Computed values

Within ωB97M-V/SMD//B3LYP-D4, hydrolytic cleavage of the germanium–oxygen bond of the SiGe model compound GeH(SiH3)2-OH by H3O⁺ in aqueous acid (3 additional explicit water molecules, 1 M etchant, associative mechanism) (remark: this method missed its lab check; the change with temperature is unreliable) is found to have an activation free energy at 80 °C (largest rise from the reactants or any earlier minimum) of 32.4 kJ/mol, a log10 of the per-bond transition state theory rate in s⁻¹ at 80 °C in 1 M etchant of 8.1, an activation free energy at 160 °C (largest rise from the reactants or any earlier minimum) of 45.7 kJ/mol and a log10 of the per-bond transition state theory rate in s⁻¹ at 160 °C in 1 M etchant of 7.4.

Within ωB97M-V/SMD//B3LYP-D4, the aqueous cleavage of the Si-N bond of Si(NHSiH3)(OH)2-NHSiH3 (a cluster model of silicon nitride) by H3PO4 with H3O⁺ (3 further explicit waters, etchant at 1 mol/L, its parts already together, associative path) (remark: this method missed its lab check; the change with temperature is unreliable; ωB97M-V's Si-N barriers are far below those from measured etch rates) is found to have an effective activation Gibbs energy at 80 °C (maximum rise above the lowest preceding minimum, reactants and off-path minima included) of 37.2 kJ/mol, a log10 of the Eyring rate constant per bond (s⁻¹) at 80 °C and 1 M preassociated etchant of 7.4, an effective activation Gibbs energy at 160 °C (maximum rise above the lowest preceding minimum, reactants and off-path minima included) of 55.2 kJ/mol and a log10 of the Eyring rate constant per bond (s⁻¹) at 160 °C and 1 M preassociated etchant of 6.3.

Within ωB97M-V/SMD//B3LYP-D4, Si–N bond cleavage in the silicon nitride cluster model Si(NHSiH3)(NH2)2-NHSiH3 by HF with H3PO4 in aqueous solution (with 3 extra water molecules treated explicitly, 1 mol L⁻¹ preassembled etchant, via an associative pathway) (remark: this method missed its lab check; the change with temperature is unreliable; probably overstates the barrier, as another protonated group would leave first; ωB97M-V's Si-N barriers are far below those from measured etch rates) is found to have an activation free energy at 80 °C (largest rise from the reactants or any earlier minimum) of 29.8 kJ/mol, a log10 of the Eyring rate constant per bond (s⁻¹) at 80 °C and 1 M preassociated etchant of 8.5, an activation free energy at 160 °C (largest rise from the reactants or any earlier minimum) of 34.8 kJ/mol and a log10 of the Eyring rate constant per bond (s⁻¹) at 160 °C and 1 M preassociated etchant of 8.8.

the cleavage of the Hf–O bond by aqueous H2PO4⁻ in the Hf(OH)3-OHf(OH)3 cluster model of HfO2 (3 additional explicit H₂O, etchant at 1 mol L⁻¹, path starting with binding of the new group at the metal center) was studied in ωB97M-V/SMD//B3LYP-D4 (remark: this method missed its lab check; the change with temperature is unreliable; the metal has fewer neighbors than in many solids, so may react far more easily than its film; the metal may hold too few waters; ωB97M-V's barriers on metals are below measured ones; forms with a further bridge, which can be much lower, were left out), where its activation free energy at 80 °C (largest rise from the reactants or any earlier minimum) equals 43.2 kJ/mol, its log10 of the per-bond transition state theory rate in s⁻¹ at 80 °C in 1 M etchant equals 6.5, its activation free energy at 160 °C (largest rise from the reactants or any earlier minimum) equals 42.7 kJ/mol and its log10 of the per-bond transition state theory rate in s⁻¹ at 160 °C in 1 M etchant equals 7.8.

HF2⁻-mediated Sn–O bond cleavage in the Sn(OH)3-OSi(OH)3 cluster model of tin silicate in aqueous solution (3 additional explicit H₂O, etchant at 1 mol L⁻¹, path starting with binding of the new group at the metal center) was studied in ωB97M-V/SMD//B3LYP-D4 (remark: this method missed its lab check; the change with temperature is unreliable; the metal has fewer neighbors than in many solids, so may react far more easily than its film; the metal may hold too few waters; ωB97M-V's barriers on metals are below measured ones; forms with a further bridge, which can be much lower, were left out), where its activation free energy at 80 °C (largest rise from the reactants or any earlier minimum) equals 45.4 kJ/mol and its log10 of the per-bond transition state theory rate in s⁻¹ at 80 °C in 1 M etchant equals 6.2.

Within ωB97M-V/SMD//B3LYP-D4, the aqueous cleavage of the Si-N bond of Si(OPO(OH)2)(OH)2-NHSiH3 (a cluster model of nitride in phosphoric acid) by water (helped by NH3) (3 additional explicit water molecules, 1 M etchant, associative mechanism) (remark: this method missed its lab check; the change with temperature is unreliable; ωB97M-V's Si-N barriers are far below those from measured etch rates) is found to have an activation free energy at 80 °C (largest rise from the reactants or any earlier minimum) of 53.7 kJ/mol and a log10 of the per-bond transition state theory rate in s⁻¹ at 80 °C in 1 M etchant of 4.9.

Within ωB97M-V/SMD//B3LYP-D4, the oxidation of the Si–Si bond in the silicon cluster model SiH(SiH3)F-SiH3 by ClO⁻ in aqueous solution (3 additional explicit water molecules, 1 M etchant, stepwise oxidation) (remark: this method missed its lab check; the change with temperature is unreliable; only the oxidant's O transfer was searched, and its Cl transfer may be much faster) is found to have an activation free energy at 80 °C (largest rise from the reactants or any earlier minimum) of 45.4 kJ/mol and a log10 of the per-bond transition state theory rate in s⁻¹ at 80 °C in 1 M etchant of 6.2.

Within ωB97M-V/SMD//B3LYP-D4, Si–N bond cleavage by OH⁻ at Si(NH2)2-NH in the Si(NH2)2NH(SiH2NH)3 ring (silicon nitride cluster model) in aqueous solution (3 additional explicit water molecules, 1 M etchant, associative mechanism) (remark: this method missed its lab check; the change with temperature is unreliable; ωB97M-V's Si-N barriers are far below those from measured etch rates) is found to have an activation free energy at 80 °C (largest rise from the reactants or any earlier minimum) of 85.9 kJ/mol and a log10 of the per-bond transition state theory rate in s⁻¹ at 80 °C in 1 M etchant of 0.2.